DFT results

MgGaSiN3 (space group Cc), -1% biaxial strain in the (001) plane / DFT (r2SCAN) / average electron effective mass 0.32 m₀